Within PBEsol, the B step edge (close-packed, triangular microfacet) on the (111) face of CoSi2 (fluorite structure, unreconstructed, terrace ending in a whole Si-Co-Si layer, one layer high, from the vicinal (221) surface with terraces 10.8 Å wide, second lowest-energy edge termination in PBEsol at midway chemical potentials, whose least coordinated atom is Si with 4 neighbours, with 1 more Si atom per period than the crystal and its terraces would have, for the Si atom with 6 neighbours within 2.76 Å) is found to have an outward displacement from the bulk site (normal to the vicinal surface) of -0.15 Å and a mean change in its bond lengths from the bulk of -2.0 %.
Within ωB97X-D3(BJ), gaseous TeOCl2⁻ (doublet, anion of: dichlorooxotellurium) is found to have a harmonic wavenumber (mode 1 of 6 in ascending order) of 76 cm-1, a harmonic wavenumber (mode 2 of 6 in ascending order) of 92 cm-1, a harmonic wavenumber (mode 3 of 6 in ascending order) of 207 cm-1, a harmonic wavenumber (mode 4 of 6 in ascending order) of 251 cm-1, a harmonic wavenumber (mode 5 of 6 in ascending order) of 253 cm-1 and a harmonic wavenumber (mode 6 of 6 in ascending order) of 858 cm-1.
A metal with a share of the trapped electrons at an O vacancy holding one H (charge -1; with two electrons trapped on metals) in non-crystalline In–Ga–Zn oxide with [In]:[Ga]:[Zn] = 1:4:1 was studied in HSE06 on r²SCAN geometries (remark: such values missed their lab check, which had only other elements; a learned potential made the glass; some sites include a lasting rearrangement of the glass; most sites are probably less stable than at charge +1), where its size of the quadrupole coupling C_Q of ¹¹⁵In (mean over 4 sites where that is In) equals 321 MHz, its size of the quadrupole coupling C_Q of ¹¹⁵In (lowest of 4 sites where that is In) equals 154 MHz, its size of the quadrupole coupling C_Q of ¹¹⁵In (highest of 4 sites where that is In) equals 536 MHz and its scatter (1σ) of the size of the quadrupole coupling C_Q of ¹¹⁵In (over 4 sites where that is In) equals 159 MHz.
Within transition-state theory on rev-vdW-DF2//r²SCAN+rVV10, the reaction Mo(C6H6)2 → Mo(C6H6)* + C6H6 at a full inhibitor layer of bis(dimethylamino)dimethylsilane (bound by SiMe2(NMe2)2 + H* → SiC4H12N* + C2H7N; 1.8 per nm²), less one molecule per cell, on amorphous Al2O3 surface bearing 7.2 OH groups per nm² (1.11 nm² cell, gas at 10 Pa) (remark: not checked against measurements; a structure isn't fully relaxed; from a constrained structure, not a true saddle; one patch of a glass that a learned potential made; the slab has a lower form; the true top may be higher; with estimated vibrations) is found to have a log10 of the reaction probability per collision (250 °C) of -18.5.
Within PBE0-D3(BJ), gaseous Se(NiPr2)2 is found to have a dipole moment of 0.93 D, a HOMO energy of -6.05 eV, a calculated HOMO-LUMO gap of 5.82 eV, a zero-point energy of 1024.4 kJ/mol, a standard entropy at 298 K of 606 J/(mol K) and a harmonic wavenumber of the strongest infrared band of 3124 cm-1.
A Ga atom (bonded to 4 O; 3.62 Å from the defect) at interstitial H (charge +1; as a hydroxyl; nearest metals Ga at 2.4 Å, Zn at 2.5 Å, Ga at 3.2 Å, In at 3.3 Å and In at 3.6 Å) in non-crystalline In–Ga–Zn oxide with [In]:[Ga]:[Zn] = 1:1:2 was studied in LAK on r²SCAN geometries (remark: such values missed their lab check; a learned potential made the glass), where its quadrupole coupling C_Q of ⁷¹Ga equals -13.4 MHz.
Within r²SCAN+rVV10, AlN(10-10), initially unterminated, after 3.2 N/nm² were exchanged for 3 F each (0.93 nm² cell) is found to have a mean Bader charge before the modification (surface Al bonded to 1 F of the added atoms) of 2.47 e, a mean Bader charge after the modification (surface Al bonded to 1 F of the added atoms) of 2.53 e, a mean length of the intact back bonds to N before the modification (surface Al bonded to 1 F of the added atoms) of 1.861 Å and a mean length of the intact back bonds to N after the modification (surface Al bonded to 1 F of the added atoms) of 1.891 Å.
Within scalar-relativistic PBE0, an isolated pair of neutral Si and As atoms (lowest electronic state found, relative to the separate atoms) (remark: not checked against measurements) is found to have an interaction energy (1.8 Å apart) of -1.891 eV and an interaction energy (2 Å apart) of -3.065 eV.
gaseous Al(O)H (name: hydridooxoaluminium) was studied in ωB97X-D3(BJ), where its Hirshfeld charge on the Al atom equals 0.69 e, its Hirshfeld charge on the O atom equals -0.59 e and its Hirshfeld charge on the H atom equals -0.10 e.
Si substituting for Ni at the Σ9 (221)[1-10] symmetric tilt grain boundary in CsCl-type NiAl (one solute atom per 0.74 nm²) was studied in PBEsol (remark: not checked against measurements), where its segregation energy from a substitutional site in bulk NiAl (negative if bound) (most stable site) equals -1.64 eV.
A Ga atom (bonded to 4 O; 3.74 Å from the defect) at interstitial H (charge -1; as a hydroxyl; nearest metals Ga at 2.3 Å, Zn at 2.4 Å, Ga at 2.7 Å, Ga at 2.8 Å and Zn at 2.9 Å) in gallium zinc oxide (amorphous, 1 Ga per 2 Zn) was studied in r²SCAN (remark: such values missed their lab check; a learned potential made the glass; metals trap two of the electrons, and in HSE06 such forms are almost never as stable as charge +1), where its quadrupole coupling C_Q of ⁷¹Ga equals 15.6 MHz and its field-gradient asymmetry η equals 0.23.
A free-standing 0.67 nm thick (110) film of Rh in Fm-3m (5 atomic layers, 300 K, current along [1-10]) was studied in RPBE on rescaled r²SCAN geometries (remark: not checked against measurements; functionals differ widely on its moments), where its ballistic conductance per width equals 15.0 G₀/nm, its ballistic conductance per cross-sectional area equals 1.70 ×10¹⁵ S/m², its ratio to the bulk's ballistic conductance per area equals 0.753, its ratio to the bulk's conductivity (at the same constant relaxation time) equals 0.571 and its share of the ballistic conductance in the majority spin channel equals 50 %.
Within r²SCAN, Ru vacancy at the (110) antiphase boundary in RuAl in Pm-3m (with a shift of 1/2[1-11], after sliding sideways from the ideal structure) is found to have a relaxation volume (far from the fault) of -1.8 Å³.
MnP-type PdSi in Pnma was studied in r²SCAN (remark: not checked against measurements), where its ballistic conductance per area (across the (001) plane) equals 0.459 ×10¹⁵ S/m², its ballistic conductance per area (across the (100) plane) equals 0.611 ×10¹⁵ S/m², its ballistic conductance per area (across the (010) plane) equals 0.496 ×10¹⁵ S/m², its ballistic conductance per area (across the (110) plane) equals 0.542 ×10¹⁵ S/m², its ballistic conductance per area (across the (101) plane) equals 0.580 ×10¹⁵ S/m² and its ballistic conductance per area (across the (011) plane) equals 0.501 ×10¹⁵ S/m².
TiO2 (α-PbO2 prototype, 8 f.u.) with 1 In-for-Ti and 1 Sb-for-Ti substitutions (lowest arrangement found, stress-free, space group C2) was studied in r²SCAN+rVV10 (remark: not checked against measurements; the α-PbO2-type cell's phonons weren't tested), where its mean bond length of In equals 2.125 Å, its effective coordination number of In equals 5.8, its mean bond length of Ti equals 1.943 Å, its effective coordination number of Ti equals 5.5, its mean bond length of Sb equals 1.977 Å and its effective coordination number of Sb equals 6.
Within PBEsol, polar orthorhombic (Pca21) Hf0.5Zr0.5O2 with N on 1.56% of the anion sites and F on 1.56% of the anion sites (stress-free, one quasi-random Hf16Zr16O62NF cell) (remark: not checked against measurements) is found to have a Hill bulk modulus of 216 GPa and a Hill shear modulus of 108 GPa.